| Crystal | Space group | System | Functional | Remark | Result |
|---|---|---|---|---|---|
| bare Ir(111) | - | C atom (in C2H5; bonded to 3 H and C; one of 2 alike) of reacted GaEt3 (split into C2H5Ga (on Ir) and 2 × C2H5 (on Ir)), coverage 0.98 per nm² | r2SCAN ΔSCF on r2SCAN+rVV10 geometries | not checked against measurements; other products may be lower | C 1s core-level shift vs. C bonded to 3 H and C in gaseous TEGa (adsorbate-free surface work function added) -1.10 eV; initial-state part of the C 1s shift (relative to C bonded to 3 H and C in gaseous GaEt3, after adding the adsorbate-free surface's work function) 1.11 eV; final-state (screening) part of the C 1s shift (relative to C bonded to 3 H and C in gaseous GaEt3, after adding the adsorbate-free surface's work function) -2.21 eV |
| 3C-carborundum | F-43m | (B(Si) + C(Si)) complex, 3C polytype, charge 0, spin 1/2, about Cs symmetry, nucleus: C with 1 C at 1.57 Å and 2 Si at 1.91 Å, with the most spin | PBEsol on HSE06 geometries | - | ¹³C isotropic hyperfine parameter a_iso 69.9 MHz; dipolar ¹³C hyperfine coupling constant T (A∥ = a_iso + 2T) 51.6 MHz; net spin within the atom's Voronoi cell 0.562 electrons |
| MgO | Fm-3m | B on Mg's site next to Li on Mg's site, charge -1, spin 1/2, about Cs symmetry, nucleus: Li with 6 O at 2.06 to 2.18 Å and 1 B at 2.50 Å, part of the defect, 2.5 Å from the atom with the most spin | DD-PBE0 on HSE06 geometries | - | isotropic hyperfine constant a(⁷Li) 2.65 MHz; ⁷Li dipolar hyperfine coupling T (A∥ = a_iso + 2T) 0.90 MHz; CQ(⁷Li) 0.02 MHz; net spin within the atom's Voronoi cell 0.004 electrons |
| wurtzite aluminium nitride | P63mc | (Hf(Al) + O(N)) complex, charge -2, C1 symmetry, atom: the defect's O, with 3 Al and 1 Hf as neighbours | DFT (r2SCAN) | - | on-site force constant along the stiffest axis (all other atoms fixed) 26.7 eV/Å²; middle eigenvalue of the on-site force-constant matrix with all other atoms held fixed 22.9 eV/Å²; minimum principal value of the onsite force-constant tensor Φii (all other atoms clamped) 8.87 eV/Å² |
| the reaction TaF5* → TaF4* + F* on Al-terminated Al3Ta(110) precovered with 2.9 C2H5 per nm² | - | 1.4 nm² cell | r2SCAN+rVV10//rev-vdW-DF2 | the same calculation in rev-vdW-DF2 missed its lab check on clean surfaces' barriers | forward activation barrier from the adsorbed reactant 0.10 eV; reverse barrier referenced to the products adsorbed separately 0.12 eV; transition-state energy referenced to the vapour-phase reactant -2.38 eV; ΔEa,app (covered − clean), with gas-phase reference states 0.04 eV |
| adsorbate-free W(110) | - | band of the antisymmetric C-H stretch of CH3 bonded to Si (2 modes per cell) at the reacting site after the step SiMe3(NMe2) → SiMe3* + NMe2*, 1.1 nm² cell | r2SCAN+rVV10 | the product may have lower forms | average interatomic distance in the bonds that stretch 1.093 Å; axial component of the bond's Cartesian interatomic force constant 30.3 eV/Å² |
| near-interfacial O_i defect in an a-HfO2/a-Al2O3 stack | - | 0.9 Å into the amorphous HfO2 from interface 1, bonded to 1 Hf + 1 O at charge +2, bonded to 2 Al + 1 Hf at charge -2 | hybrid DFT (HSE06) | one site in one model; a metastable level; not converged with the cell's size; its depth differs with its charge; this method missed its lab check | thermodynamic transition level ε(-1/-2) relative to the valence band maximum of amorphous HfO2 1.25 eV; energy from the -1/-2 transition level up to the amorphous HfO2 CBM 4.31 eV; thermodynamic transition level ε(-1/-2) relative to the valence band maximum of amorphous Al2O3 1.40 eV; energy from the -1/-2 transition level up to the amorphous Al2O3 CBM 4.03 eV |
| polar Pca2₁ HfO2 containing Y on 6.25% of cation sites together with compensating O-site vacancies on 1.56% of O sites | - | (111) film at +2% biaxial strain, one quasi-random Hf30Y2O63 cell, uniform polarization reversal through the tetragonal structure | DFT (LDA) | the same calculation in r2SCAN+rVV10 missed its lab check; the tetragonal structure is distorted; real films switch at far lower fields | forward intrinsic coercive field (maximum-slope estimate from the switching path) 11.6 MV/cm; intrinsic switching field from the maximum slope of the energy path, backward 9.8 MV/cm |
| hydroxylated (001) face of monoclinic-phase ZrO2 with bridge-bonded OH at an areal density of 7.5 nm⁻² | - | band of the bend of OH bonded to two Zr (mixed with the symmetric Zr-O stretch of OH bonded to two Zr; antisymmetric Zr-O stretch of OH bonded to two Zr; the 4th highest in wavenumber of 4 such; one mode per cell) at the reacting site before the step O-H* + SiMe3(NMe2) → O-SiMe3* + HNMe2, 1.1 nm² cell | r2SCAN+rVV10 | such values missed their lab check in r2SCAN+rVV10; less sure, as it couples to atoms that were held | harmonic wavenumber 501 1/cm |
| reaction Ru(C6H6)(tmm)* → Ru(CH2C(CH)CH2)(C6H6)* + H* on Ru(0001) precovered with 3.1 tmm per nm² | - | 1.59 nm² cell, tmm: trimethylenemethane | rev-vdW-DF2 | this method missed its lab check on clean surfaces' barriers | forward activation barrier from the adsorbed reactant 2.16 eV; transition-state energy referenced to the vapour-phase reactant 1.62 eV |
| amorphous In-Zn oxide (In:Zn = 1:2) | - | Zn atom (with a share of the trapped electrons; neighbours O at 1.95, 1.96 and 2.01 Å; nearest metal In at 2.65 Å; 2.09 Å from the defect) at an O vacancy (charge 0; the missing O was bonded to 2 In and 2 Zn; nearest metals In at 1.7 Å, Zn at 2.1 Å, Zn at 2.4 Å, In at 2.6 Å and Zn at 3.2 Å) | LAK on r2SCAN geometries | such values missed their lab check; a learned potential made the glass; it may ionize in a larger cell | ⁶⁷Zn quadrupole coupling constant (C_Q) -13.5 MHz; ηQ 0.09 |
| MoN | Pnma | interstitial Au | DFT (r2SCAN) | not checked against measurements; the perfect host can distort, which makes this less sure; it pushes an atom of N off its site | solution energy of Au relative to bulk Au 9.55 eV |
| Si(111) slab with every first-layer Si singly terminated by F | - | C atom (bonded to H and 2 C; one of 3 alike) of intact adsorbed pyridine, coverage 0.87 per nm² | HSE06 ΔSCF on r2SCAN+rVV10 geometries | an idealized termination; less sure, as electrons probably drifted into a level that the hole pulls down | C 1s BE (vs. E_vac of the adsorbate-free surface, one-point calibration to experiment) 292.02 eV |
| single gallium adatom on a bare GaAs(110) surface | - | - | transition-state theory on HSE06//r2SCAN+rVV10 with r2SCAN+rVV10's prefactor | the same calculation in r2SCAN+rVV10 missed its lab check on barriers | single-path hopping rate in the second most favorable direction at 25 °C 380 s⁻¹; single-path hopping rate in the second most favorable direction at 100 °C 34000 s⁻¹; single-path hopping rate in the second most favorable direction at 250 °C 5.6e+06 s⁻¹; single-path hopping rate in the second most favorable direction at 400 °C 9.5e+07 s⁻¹ |
| rutile tin(IV) oxide | - | (In(Sn) + Sb(Sn)) complex, charge +1, spin 1/2, about Cs symmetry, nucleus: Sn with 6 O at 2.04 to 2.12 Å, 4.88 Å from the atom with the most spin, mean of 2 alike | PBEsol on HSE06 geometries | the isotropic part lacks core polarization | isotropic ¹¹⁹Sn hyperfine coupling constant A_iso 22.8 MHz; A_dip(¹¹⁹Sn) (A∥ = A_iso + 2A_dip) -0.18 MHz |
| glassy Na2Si2O5 | - | one Ar atom, at one cell's lowest site, centred 2.26 Å from the nearest atom of the undisturbed glass, closest contact Ar to Na 2.73 Å, at rest | r2SCAN+rVV10 | a learned potential made the glass; bonds of the glass change | argon partial charge from Bader analysis -0.01 e; maximum host-atom displacement 0.51 Å; strain energy of the glass network 0.09 eV |
| IGZO (ZnInGaO4) | R3m | Be(Ga) defect, ordered model, charge +1, no free-carrier scattering, 1e20 defects/cm³ | PBEsol (partly with r2SCAN force constants) + T-matrix and Boltzmann transport | the same calculation in r2SCAN missed its lab check on dopants that give free carriers; the real, disordered material conducts heat much less well | average mass-only phonon-defect scattering rate at 0.5 THz 0.0048 ns⁻¹; average mass-only phonon-defect scattering rate at 1 THz 0.074 ns⁻¹; average mass-only phonon-defect scattering rate at 1.5 THz 0.39 ns⁻¹; average mass-only phonon-defect scattering rate at 2 THz 0.90 ns⁻¹; average mass-only phonon-defect scattering rate at 3 THz 1.8 ns⁻¹; average mass-only phonon-defect scattering rate at 4 THz 5.4 ns⁻¹ |
| Si vacancy with added 3 H near the interface of SiO2 on the polar faces of 4H-SiC | - | 0.7 Å into the 4H-SiC from interface 1, the Si face, (0001), of 4H-SiC against SiO2 | hybrid DFT (HSE06) | one site in one model; shallow levels aren't counted | stable charge state at the VBM of 4H-SiC 0.00 e; stable charge state at the CBM of 4H-SiC -1 e |
| orthorhombic Hf0.5Zr0.5O2(100) on amorphous SiO2 | - | Si atom (bonded to 3 O at 1.61 to 1.62 Å and 1 Si at 2.33 Å; 1.2 Å from the defect's centre; 5.7 Å into the amorphous SiO2 from the interface) at an O vacancy (charge 0; 5.8 Å into the amorphous SiO2 from the interface) in a stack | r2SCAN ΔSCF on HSE06 geometries | atoms' shifts narrowly missed their lab check; one small model of the interface; the alloy is an ordered stand-in; the frozen core made Si's shifts 12% too large in test molecules | Si 2p chemical shift relative to the same atom in the absence of the defect -0.72 eV |
| SiI3CH2CHCH2* → SiI2CH2CHCH2* + I* on Co/Si-terminated CoSi2(110) | - | - | r2SCAN+rVV10//rev-vdW-DF2 | not checked against measurements | reaction energy with each species adsorbed separately -1.81 eV |
| aqueous reaction of water with the SiO2 model cluster Si(OH)F2-OSiH3 that breaks the Si–O bond | - | 1 further explicit water, in pure water, associative path | PBE0-D3(BJ)/SMD//B3LYP-D4 | this method missed its lab check; the change with temperature is unreliable | log10 of the reaction rate per bond in 1/s from the Eyring equation for pure water at 80 °C 1.7; log10 of the reaction rate per bond in 1/s from the Eyring equation for pure water at 160 °C 2.4 |
| reaction AlH(CH3)2* → Al(CH3)2* + H* on Al-terminated γ-TiAl(110) precovered with 17.5 F per nm² | - | 1.37 nm² cell | harmonic transition-state theory on r2SCAN+rVV10//rev-vdW-DF2 | the same calculation in rev-vdW-DF2 missed its lab check on clean surfaces' barriers; the surface itself rearranges; the layer has a lower arrangement that the search missed; the barrier may be too high, as the path starts above the reactants' lowest state; the layer rearranges into a higher form than its reference, and a lower one may exist; the search may have missed a lower arrangement of the layer; may include a further rebuilding of the surface; the slab's lower magnetic state isn't used | log10 of the reverse reaction rate per site in s⁻¹ at unit coverages and 300 °C -4.9 |
| β-gallia | - | (S(O) + H(i)) complex, on the O site with 3 Ga neighbours at a mean 1.91 Å, net spin 1 μB at charge +2 and 0 μB at charge +1 | DD-r2SCAN | one charge is never the lowest (negative U); the pair isn't bound at some charges; such values missed their lab check | Franck–Condon energy EFC in final charge state +2, from the ground-state geometry of initial charge state +1 1.02 eV; SHR in charge state +2, from the geometry of charge state +1 31; ħω_eff, charge state q = +2, along the +2/+1 configuration coordinate 27 meV; Franck–Condon energy EFC in final charge state +1, from the ground-state geometry of initial charge state +2 1.13 eV; SHR in charge state +1, from the geometry of charge state +2 32; ħω_eff, charge state q = +1, along the +2/+1 configuration coordinate 29 meV |
| β-Si3N4 | P63/m | Al on Si's site next to Si on N's site, on the N site with 3 Si neighbours at a mean 1.74 Å, net spin 1 μB at charge -1 and 0 μB at charge -2 | HISS | one charge is never the lowest (negative U); the pair isn't bound at some charges; such values missed their lab check | PL FWHM (0 K, electron capture, initial charge -1) 0.49 eV; PL FWHM (0 K, hole capture, initial charge -2) 0.46 eV |